[PW91] hexagonal ScV₂N₂Br (P-6m2), uniaxially strained by +4.5% along [1-100]: mean atomic volume = 13.6 Å3/atom
[DFT-PBE] tetragonal HfZrSiGeO₈ (I-4m2), +2.4% isotropic strain within the (001) plane: mean atomic volume = 12.0 Å3/atom
[DFT-PBE] rhombohedral Sn₂SeTe (R-3m): mean atomic volume = 30.3 Å3/atom
[PBE+D3(BJ)] hexagonal WMo₃S₈ (P-6m2): mean atomic volume = 17.3 Å3/atom
[DFT-r2SCAN] hexagonal MgHfHg₆ (P-6m2), uniaxially strained by -2.25% along [0001]: mean atomic volume = 21.4 Å3/atom
[DFT-PBEsol] monoclinic Al₄NPAs₂ (Cm), +1.5% isotropic strain within the (001) plane: mean atomic volume = 18.8 Å3/atom
[DFT-r2SCAN] monoclinic Ni₄GeSi₃ (P2₁): mean atomic volume = 11.5 Å3/atom
[DFT-PBEsol] cubic KLaTi₂O₆ (Fm-3m): mean atomic volume = 11.7 Å3/atom
[DFT-PBEsol] tetragonal YC₂ (I4/mmm): mean atomic volume = 10.7 Å3/atom
[DFT-PBEsol] orthorhombic Hf₂ZrGeS₈ (Pmm2), at 4.5 GPa: mean atomic volume = 18.8 Å3/atom
[DFT-PBE] rhombohedral SiC₄ (R3m): mean atomic volume = 7.6 Å3/atom
[DFT-PBE] tetragonal Ba₂PbSn₃O₉ (P4/mmm), at 7.5 GPa: mean atomic volume = 13.7 Å3/atom